BaSn2S4 in Pnma was studied in r2SCAN+rVV10, where its volume equals 31.4 Å3/atom.